First-principles data

We ran PET-OMAD-S (machine-learned potential) on orthorhombic W2MoSi6 in C222 (-1% biaxial strain parallel to (010)) and found that its E_strain is 3.901 meV per atom and its mean in-plane normal stress in the tension-positive convention is -4.794 GPa.

When Hf4Ti4Si5 in Cmmm (+3% biaxial strain in the (001) plane) is calculated with MACE-MPA-0 (machine-learned potential) (remark: doubtful: it relaxed to a cell whose proportions differ from the given one's by over 8%), the E_strain is 6.637 meV per atom and the mean in-plane normal stress in the tension-positive convention is 2.119 GPa.

We ran DFT (PBE) on tetragonal Ba2FeTaO6 in P4/mmm (+3% biaxial strain parallel to (001)) (remark: not the ground state; doubtful) and found that its E_strain is 19.56 meV per atom.

We ran DFT (PBEsol) on ferroelectric LiTaO3 in R3c (-3% biaxial strain parallel to (0001)) and found that its E_strain is 15.47 meV per atom and its mean in-plane normal stress in the tension-positive convention is -7.755 GPa.

We ran WC on zinc-blende CdO (+1.5% biaxial strain parallel to (001)) and found that its E_strain is 0.669 meV per atom and its mean in-plane normal stress in the tension-positive convention is 0.455 GPa.

We ran DFT (PBEsol) on luzonite-type In0.75Ga0.25As in P-43m (-1.5% biaxial strain parallel to (001)) and found that its E_strain is 3.156 meV per atom and its mean in-plane normal stress in the tension-positive convention is -1.230 GPa.

We ran DFT (PBE) on orthorhombic In7P6As in Imm2 (-1.5% [001] uniaxial strain, lateral dimensions fixed) and found that its E_strain is 1.858 meV per atom and its uniaxial stress (tension positive) is -1.322 GPa.

When orthorhombic TiTaNbCo9 in Amm2 (uniaxial strain ε = -1% along [100]) is calculated with SevenNet-0 (machine-learned potential), the E_strain is 0.317 meV per atom and the uniaxial stress (tension positive) is -0.827 GPa.

We ran rigid-ion Morse (force field) on rhombohedral ScAlO3 in R32 (uniaxial strain ε = +2.4% along [0001]) and found that its E_strain is 5.275 meV per atom and its uniaxial stress (tension positive) is 7.040 GPa.

When In2ScAlN4 in Pm (+2% biaxial strain in the (100) plane) is calculated with PET-OMAD-S (machine-learned potential), the E_strain is 9.411 meV per atom and the mean in-plane normal stress in the tension-positive convention is 5.311 GPa.

When monoclinic WMo2S4Se2 in Cm (uniaxial strain ε = +0.75% along [010]) is calculated with PET-OMat-S+D3(BJ) (machine-learned potential), the E_strain is 0.592 meV per atom and the uniaxial stress (tension positive) is 1.363 GPa.

When trigonal Ga2AlN3 in P3m1 (-0.8% biaxial strain parallel to (10-10)) is calculated with DFT (PBEsol), the E_strain is 1.827 meV per atom and the mean in-plane normal stress in the tension-positive convention is -3.193 GPa.

We ran PET-OMat-S (machine-learned potential) on Co3NiSiGe in Pm (+4.5% biaxial strain in the (010) plane) and found that its E_strain is 33.23 meV per atom and its mean in-plane normal stress in the tension-positive convention is 9.631 GPa.

We ran rev-vdW-DF2 on orthorhombic PAsO4 in Pnma (under biaxial strain of -3% in the (100) plane, other dimensions fixed) and found that its E_strain is 13.92 meV per atom and its mean in-plane normal stress in the tension-positive convention is -5.877 GPa.

When orthorhombic ordered Hf0.25Ti0.75Si in Pmn2_1 (under biaxial strain of -1.5% in the (001) plane, other dimensions fixed) is calculated with PET-MAD-S 1.6 (machine-learned potential), the E_strain is 7.451 meV per atom and the mean in-plane normal stress in the tension-positive convention is -5.356 GPa.

When rhombohedral ordered Cd0.5Zn0.5SnO3 in R3 (+0.5% biaxial strain parallel to (0001)) is calculated with SevenNet-0 (machine-learned potential), the E_strain is 0.539 meV per atom and the mean in-plane normal stress in the tension-positive convention is 1.364 GPa.

When YScIn2N4 in I4/mmm (+1.5% shear strain between [001] and [100]) is calculated with DFT (PBE), the E_strain is 1.068 meV per atom and the shear component of the stress tensor is 1.729 GPa.

We ran PET-OMAD-S (machine-learned potential) on monoclinic ordered Sc0.5In0.5N in Cm (uniaxial strain ε = -1.2% along [100]) and found that its E_strain is 1.255 meV per atom and its uniaxial stress (tension positive) is -2.844 GPa.

We ran PET-OMat-S (machine-learned potential) on 51R-SiC (+1.6% biaxial strain parallel to (0001)) and found that its E_strain is 9.151 meV per atom and its mean in-plane normal stress in the tension-positive convention is 8.461 GPa.

We ran DFT (PBE) on orthorhombic SnGeSi in Imm2 (+3% [100] uniaxial strain, lateral dimensions fixed) and found that its E_strain is 6.728 meV per atom and its uniaxial stress (tension positive) is 2.725 GPa.

We ran PET-OMat-S (machine-learned potential) on monoclinic ordered CuGa0.5Al0.5O2 in C2/m (-1.5% biaxial strain parallel to (001)) and found that its E_strain is 5.856 meV per atom and its mean in-plane normal stress in the tension-positive convention is -5.709 GPa.

We ran DFT-LDA on tetragonal Cd7Sn in P4/mmm (shear strain of +4.5% between the [001] and [100] directions) (remark: doubtful) and found that its E_strain is -0.956 meV per atom.

When wurtzite CdTe (-0.5% biaxial strain parallel to (0001)) is calculated with Stillinger-Weber (force field), the E_strain is 0.435 meV per atom and the mean in-plane normal stress in the tension-positive convention is -0.412 GPa.

We ran PET-OMat-S (machine-learned potential) on NbMoN2 in P-3m1 (-0.8% biaxial strain in the (0001) plane) and found that its E_strain is 2.511 meV per atom and its mean in-plane normal stress in the tension-positive convention is -4.874 GPa.